Calculated properties

Compound; Case; Theory; Remark; ¹⁷O C_Q [MHz]
InGaZnO4 (amorphous, quench rate = 270 K/ps); O atom (bonded to 2 In and 1 Ga at 1.86 to 2.15 Å), quenched structure 1, no defects; HSE06 on r²SCAN geometries; "such values missed their lab check; a learned potential made the glass"; 3.97